{"compound": "CuMoNi(11-20) surface", "space_group": "P-6m2", "system": "10.2 Å thin film", "method": "r2SCAN meta-GGA", "work function [eV]": 4.9}
{"compound": "Ti5TaRu6", "space_group": "Immm", "system": "(001) surface, 19.5 Å film", "method": "r2SCAN meta-GGA", "work function [eV]": 4.5}
{"compound": "Al₃Cr", "system": "(0001) thin film, approx. thickness 9 Å, Zn instead of the outermost Al", "method": "r2SCAN meta-GGA", "work function [eV]": 4.4}
{"compound": "Ir₂Sc₄Si(10-11) surface", "space_group": "R-3m", "system": "15.4 Å thin film", "method": "HSE06 hybrid DFT", "work function [eV]": 3.0}
{"compound": "AuCu3-type Al₃U(111) surface", "system": "4.9 Å thin film", "method": "DFT-LDA", "remark": "not the ground state", "work function [eV]": 3.9}
{"compound": "Fe2Pt3Al", "space_group": "Cmmm", "system": "(010) surface, 5.8 Å film", "method": "HSE06 hybrid DFT", "work function [eV]": 4.7}
{"compound": "S₂Ta", "system": "As at the S position (As_S) in a sheet, substituted fraction x = 1/24", "method": "optPBE-vdW", "work function [eV]": 5.3}
{"compound": "O₂Ta(110) surface", "space_group": "I4₁/a", "system": "10.2 Å thin film", "method": "SG4", "work function [eV]": 3.5}
{"compound": "hexagonal FeGe(10-11) surface", "system": "10.6 Å thin film", "method": "HSE06 hybrid DFT", "remark": "doubtful", "work function [eV]": 4.7}
{"compound": "BaCaF₂(10-10) surface", "space_group": "R-3m", "system": "6.3 Å thin film", "method": "r2SCAN meta-GGA", "remark": "doubtful", "work function [eV]": 2.3}
{"compound": "C₂UW(001) surface", "space_group": "Pnma", "system": "16.5 Å thin film", "method": "LDA+SOC", "work function [eV]": 5.1}
{"compound": "AuIrTi₄(110) surface", "space_group": "P4/mmm", "system": "4.3 Å thin film", "method": "r2SCAN meta-GGA", "work function [eV]": 4.1}
{"compound": "In₃Ir(110) surface", "space_group": "Pnma", "system": "13.9 Å thin film", "method": "r2SCAN meta-GGA", "work function [eV]": 4.2}
{"compound": "Ba₂InPPb", "system": "(010) thin film, ≈10-Å-thick layer with the outermost In substituted by Ga, indices in the ordered crystal's lattice basis", "method": "GGA-PBEsol", "work function [eV]": 3.2}
{"compound": "CoCuSn₂(10-10) surface", "space_group": "P-3m1", "system": "13.8 Å thin film", "method": "r2SCAN meta-GGA", "work function [eV]": 4.4}
{"compound": "CoFe₃Ni₃(11-20) surface", "space_group": "R3m", "system": "4.9 Å thin film", "method": "r2SCAN meta-GGA", "work function [eV]": 4.2}
{"compound": "ScTi₃(001) surface", "space_group": "Pmmn", "system": "10.4 Å thin film", "method": "HSE06 hybrid DFT", "work function [eV]": 3.3}
{"compound": "GeYZr", "system": "(100) thin film, ≈8-Å-thick layer with the outermost Y substituted by La, indices in the ordered crystal's lattice basis", "method": "WC", "work function [eV]": 2.4}
{"compound": "C₃Cr₂Hf₂(001) surface", "space_group": "C2/m", "system": "14.5 Å thin film", "method": "GGA-PBEsol", "work function [eV]": 4.1}
{"compound": "Ba₄InZn₂(10-11) surface", "space_group": "R-3m", "system": "14.6 Å thin film", "method": "BEEF-vdW", "work function [eV]": 2.6}
{"compound": "PdAu4Ag3", "space_group": "I4/mmm", "system": "(100) surface, 10.1 Å film", "method": "BEEF-vdW", "work function [eV]": 5.0}
{"compound": "As₂BaIrRu", "system": "(100) thin film, approx. thickness 8 Å, Rh instead of the outermost Ru", "method": "HSEsol", "work function [eV]": 4.2}
{"compound": "EuMg₂(10-10) surface", "space_group": "P6₃/mmc", "system": "10.8 Å thin film", "method": "GGA-PBEsol", "work function [eV]": 3.0}
{"compound": "Ge₃NiPt₅(010) surface", "space_group": "Amm2", "system": "17.3 Å thin film", "method": "WC", "work function [eV]": 5.0}
{"compound": "β-CO₂Rb(010) surface", "system": "22.6 Å thin film", "method": "r²SCAN+D3(BJ)", "work function [eV]": 3.9}
{"compound": "Mo₂N₆TiZr₃(100) surface", "space_group": "C2/m", "system": "15.5 Å thin film", "method": "r2SCAN meta-GGA", "work function [eV]": 4.0}
{"compound": "C₅Ti₆", "system": "(110) thin film, film thickness ~9 Å", "method": "GGA-PBEsol", "work function [eV]": 2.8}
{"compound": "CaNbRh₂", "system": "(110) thin film, ≈9-Å-thick layer with the outermost Ca substituted by Li, indices in the ordered crystal's lattice basis", "method": "HISS", "work function [eV]": 4.0}
{"compound": "Ca6ZnGa", "space_group": "I4/mmm", "system": "(100) surface, 10.5 Å film", "method": "DFT-LDA", "work function [eV]": 2.9}
{"compound": "Cd5SSe4", "space_group": "Immm", "system": "(100) surface, 5.9 Å film", "method": "DFT-LDA", "remark": "doubtful", "work function [eV]": 5.2}
{"compound": "PdPtSeTe₃", "space_group": "P3m1", "system": "2D sheet, 1L nanosheet", "method": "MS-B86bl", "remark": "doubtful", "work function [eV]": 5.0}
{"compound": "HfZrNbS6", "space_group": "P312", "system": "sheet, 2 layers", "method": "HSE06+D3(BJ)", "work function [eV]": 5.4}